Simulation summary

HfSi3C4 (P-4m2, tetragonal) / AK13 / mean electron effective mass 0.40 electron masses
V2CuSi (P4/mmm) / rMS-RPBEl / density of states within about 0.2 eV of the Fermi level 0.540 states/eV per atom